Crystal; System; Method; Remark; Surface energy per unit area (mean of both faces, relative to the crystal and free H2O at 0 K) [J m-2]; Energy with respect to the bulk monoclinic (P21/c) phase and isolated H2O at 0 K [meV per cation]; Bulk energy difference ΔE, parent phase minus monoclinic (P21/c) phase [meV per cation]
free-standing (011) slab of polar orthorhombic (Pca21) ZrO2 with 8 cation layers; polar axis along c, 1 H2O adsorbed on each surface and 1 H⁺ transferred from the positive to the negative surface per 38 Å² cell; PBEsol on r²SCAN+rVV10 geometries; not checked against measurements; 0.7; 265.8; 52.3